[LDA] Ru₂AgCu₅ (#156), using the Ru₂NiCu₅ cell parameters (remark: doubtful: the average over energy may be far from the value at the Fermi level itself, and can even change the other way): electronic density of states near the Fermi level (within about 0.2 eV) = 0.771 states/eV per atom
[PBEsol] Ta5WTi4 (P4/mmm), at 3 GPa: electronic density of states near the Fermi level (within about 0.2 eV) = 1.703 states/eV per atom
[PBEsol] VCd3 (Pm-3m) (remark: not the ground state; doubtful: the cells may be in different spin or electronic states, so their differences needn't come from the stated change): electronic density of states near the Fermi level (within about 0.2 eV) = 1.123 states/eV per atom, ⟨vF⟩ = 2.482 10⁵ m/s, spin polarisation in the vicinity of the Fermi level = 14.54 %, largest on-site spin moment = 1.767 μB
[r2SCAN] FeCoMnNi (P2/m) (remark: not the ground state): electronic density of states near the Fermi level (within about 0.2 eV) = 0.848 states/eV per atom, ⟨vF⟩ = 2.960 10⁵ m/s, spin polarisation in the vicinity of the Fermi level = -53.80 %, largest on-site spin moment = 3.257 μB
[WC] NiVGe (#139), using the TiVGe cell parameters: electronic density of states near the Fermi level (within about 0.2 eV) = 1.029 states/eV per atom
[r2SCAN] BaAuAgGe₂ (#119): electronic density of states near the Fermi level (within about 0.2 eV) = 0.345 states/eV per atom
[r2SCAN+rVV10] CaNbO₃ (#221), using the CaVO₃ cell parameters: electronic density of states near the Fermi level (within about 0.2 eV) = 0.188 states/eV per atom
[LDA] NbPtS3Se (P3m1): electronic density of states near the Fermi level (within about 0.2 eV) = 0.404 states/eV per atom
[PBEsol] Hf₄CrC₂Te (#187), using the Hf₄AlC₂Te cell parameters: electronic density of states near the Fermi level (within about 0.2 eV) = 0.398 states/eV per atom, spin polarisation in the vicinity of the Fermi level = 20.05 %, largest on-site spin moment = 2.583 μB
[LDA (VWN)] Hg₇Cu (#65): electronic density of states near the Fermi level (within about 0.2 eV) = 0.320 states/eV per atom
[WC] AuAgSn4 (I-4m2): electronic density of states near the Fermi level (within about 0.2 eV) = 0.479 states/eV per atom
[PBEsol] AsSe₂ (#164): electronic density of states near the Fermi level (within about 0.2 eV) = 0.660 states/eV per atom
[PBEsol] KHg₄Bi₃ (#123), (001)-plane biaxial strain: -1.5% (remark: doubtful): electronic density of states near the Fermi level (within about 0.2 eV) = 0.433 states/eV per atom
[r2SCAN+rVV10] Ti₃Ir₂Cu (#164): electronic density of states near the Fermi level (within about 0.2 eV) = 0.713 states/eV per atom
[SCAN+rVV10] HfTi₄C₄P (#139), using the HfZr₄C₄P cell parameters: electronic density of states near the Fermi level (within about 0.2 eV) = 0.226 states/eV per atom
[r2SCAN] ZrWCrC (#187), using the ZrTaCrC cell parameters: electronic density of states near the Fermi level (within about 0.2 eV) = 1.021 states/eV per atom